Calculated properties

Q: What does r2SCAN meta-GGA give for the (Pt(Ti) + V(Ti)) complex in rock-salt NTi (in the lowest form on its migration path) (remark: not checked against measurements)?
A: The relaxation volume is 5.5 Å³.

Q: What does r2SCAN meta-GGA give for the (H(i) + O(i)) complex in o-HfO2 in Pca21 (in its lowest form at each charge) (remark: not checked against measurements)?
A: The relaxation volume (charge +1, Fermi level at the valence band top) is 8.5 Å³, the relaxation volume (charge +1, Fermi level at the conduction band bottom) is 10.2 Å³, the slope of the formation energy with tensile biaxial strain in the (001) plane (charge +1, Fermi level at the valence band top) is -79 meV/% and the slope of the formation energy with tensile strain under uniaxial stress along [100] (charge +1, Fermi level at the valence band top) is -49 meV/%.

Task: estimate the r2SCAN meta-GGA result for W on Co's site in B20 CoSi in P213 (remark: not checked against measurements).
Answer: relaxation volume 11.7 Å³, local moment on the solute 0.4 μB, change in the total moment from the defect 3.5 μB, slope of the formation energy with tensile biaxial strain in the (001) plane -223 meV/% and slope of the formation energy with tensile strain under uniaxial stress along [100] -81 meV/%

Task: estimate the r2SCAN meta-GGA result for interstitial F (F(i)) diffusion in Mo in Im-3m (at the highest saddle for diffusion in three dimensions, F next to 5 Mo) (remark: rough, from a coarse k-mesh).
Answer: relaxation volume 11.4 Å³

Task: estimate the HSE06 hybrid DFT result for the (F(O) + V(Si)) complex in sinoite (N2OSi2) (in its lowest form at each charge) (remark: not checked against measurements).
Answer: relaxation volume (charge -2, Fermi level at the valence band top) 8.5 Å³ and relaxation volume (charge -2, Fermi level at the conduction band bottom) -10.0 Å³

Task: estimate the RPBE result for an In(Pt) center in Pt in Fm-3m (remark: the same calculation in PBEsol missed its lab check).
Answer: relaxation volume 4.0 Å³, slope of the formation energy with tensile biaxial strain in the (111) plane -43 meV/% and slope of the formation energy with tensile strain under uniaxial stress along [100] -10 meV/%

Task: estimate the r2SCAN (VASP) result for substitutional Zr on the Ge site at the (111) intrinsic stacking fault in Ge in Fd-3m (charge 0).
Answer: relaxation volume (far from the fault) 5.5 Å³

Q: What does DD-r2SCAN give for a P(Si) center in zircon (O4SiZr) (in its lowest form at each charge) (remark: not checked against measurements)?
A: The relaxation volume (charge +1, Fermi level at the valence band top) is -1.7 Å³, the relaxation volume (charge +1, Fermi level at the conduction band bottom) is 2.6 Å³, the slope of the formation energy with tensile biaxial strain in the (001) plane (charge +1, Fermi level at the valence band top) is -7 meV/% and the slope of the formation energy with tensile strain under uniaxial stress along [100] (charge +1, Fermi level at the valence band top) is -3 meV/%.